When Tl₅Pb₃Br₁₂ (P-62m) is calculated with r2SCAN+rVV10, the density of states at the Fermi level with spin-orbit coupling is 0.67 per eV per atom.
We ran r²SCAN on BaAu₃P (Cmcm) and found that its minimum Au–P interatomic distance is 2.42 Å and its minimum Ba–P interatomic distance is 3.47 Å.
We ran r²SCAN on MgCu₄ZnIn₂ (P4/mmm) and found that its Re ε_r at 633 nm wavelength is -7.4 and its imaginary relative permittivity (2nk) at 633 nm is 29.
When Ba8As3NI4 (R-3m) is calculated with r2SCAN+rVV10, the 5p-projected electron count per Ba site in the occupied bands is 6.0, the DOS-weighted average of E − E_VBM over occupied Ba 5p states is -12.96 eV, the 4s-projected electron count per As site in the occupied bands is 1.8, the DOS-weighted average of E − E_VBM over occupied As 4s states is -8.42 eV, the 4p-projected electron count per As site in the occupied bands is 4.9 and the DOS-weighted average of E − E_VBM over occupied As 4p states is -0.50 eV.
We ran r²SCAN on La₂PdCu₃Zn₄ (P-4m2) and found that its minimum Cu–Zn interatomic distance is 2.43 Å, its minimum Pd–Zn interatomic distance is 2.51 Å and its minimum La–Pd interatomic distance is 3.22 Å.
We ran r²SCAN on orthorhombic BaSiO₃ and found that its pressure derivative of the band gap is 93.2 meV/GPa, its calculated dE_g/d ln V is -5.55 eV, its calculated direct-gap volume deformation potential a_V is -5.71 eV and its K is 59.6 GPa.
We ran r²SCAN on Ba₂AgSn (Fm-3m) and found that its minimum Ba–Ag interatomic distance is 3.62 Å and its minimum Ba–Sn interatomic distance is 3.62 Å.
When C₁₅H₁₁FO (P-1) is calculated with r2SCAN+rVV10, the mean Bader atomic volume of carbon is 10.6 Å³, the mean Bader atomic volume of hydrogen is 6.1 Å³, the mean Bader atomic volume of oxygen is 17.8 Å³ and the mean Bader atomic volume of fluorine is 16.5 Å³.